Simulation summary

* wurtzite GaN (P63mc), Rh on Ga's site, charge -1, spin 3/2, about C3v symmetry, nucleus: Ga with 4 N at 1.90 to 1.96 Å, 3.2 Å from the atom with the most spin, mean of 3 alike: HSE (remark: the isotropic part lacks core polarization) gallium-69 contact hyperfine constant -1.00 MHz, b(⁶⁹Ga) (axial hf term, A∥ = a + 2b) -0.57 MHz
* beta-Ga2O3 (C2/m), Ir incorporated on the Ga sublattice (Ir_Ga), charge +1, spin 1/2, on the Ga site with 6 O at a mean 2.00 Å, about Cs symmetry, nucleus: Ga with 6 O at 1.91 to 2.14 Å, 3.13 Å from the atom with the most spin, mean of 2 alike: PBEsol on HSE06 geometries (remark: the isotropic part lacks core polarization) gallium-69 contact hyperfine constant 31.5 MHz, b(⁶⁹Ga) (axial hf term, A∥ = a + 2b) 1.33 MHz
* zinc-blende GaAs (F-43m), Ga on As's site next to interstitial H, charge 0, spin 1/2, about Cs symmetry, nucleus: Ga with 4 As at 2.45 to 2.47 Å, 6.22 Å from the atom with the most spin, mean of 2 alike: DD-PBE0 on HSE06 geometries (remark: the isotropic part lacks core polarization) gallium-69 contact hyperfine constant 29.2 MHz, b(⁶⁹Ga) (axial hf term, A∥ = a + 2b) 5.55 MHz